DFT results

With HISS, we obtain for a Ta$_{Fe}^{0}$ center in Ta$_{4}$FeCo [No. 97] (24-atom cell) a density of states within about 0.4 eV of the Fermi level of 0.578 states/eV per atom. With vdW-DF-cx, we obtain for ZrMnZn$_{4}$ [No. 216] a density of states within about 0.4 eV of the Fermi level of 0.494 states/eV per atom, a spin polarisation near the Fermi level of -56.14 % and a largest spin moment on one atom of 2.351 μB. With r²SCAN+D3(BJ), we obtain for a two-dimensional (2D) nanosheet of Th$_{2}$S$_{2}$SeH$_{2}$ [No. 166] (1 layer) a hole mass (harmonic mean over directions) of 0.976 m_e. Calculations on ordered WTe$_{1.25}$S$_{0.75}$ [No. 8] with vdW-DF-C09 yield a hole mass (harmonic mean over directions) of 1.517 m_e and an energy of mixing from WS2 and WTe2 in the P63/mmc structure of 34.13 meV/atom. With BEEF-vdW, we obtain for an Ag$_{In}^{0}$ center in Ca$_{2}$AgIn [No. 225] (32-atom cell, from the pure elements) (remark: doubtful: it includes the strain energy of another functional's geometry) a formation energy of 0.05 eV. With MS0, we obtain for the (110) Nb$_{2}$Te$_{3}$ surface [No. 11] (9.5 Å film) an ionization energy of 3.80 eV. Calculations on PdZn$_{5}$ [No. 38] with PET-OMat-S (machine-learned potential) yield a volume of 14.8 Å³/atom. Calculations on a N$_{S}$ center in Na$_{3}$VO$_{3}$S [No. 161] (1 in 4) with CAM-B3LYP (remark: doubtful: the run may have ended in a false, metastable or unconverged electronic or spin state) yield a theoretical widest gap near the Fermi level of 3.435 eV, a theoretical gap between filled and empty levels of 0.000 eV and a largest spin moment on one atom of 0.642 μB.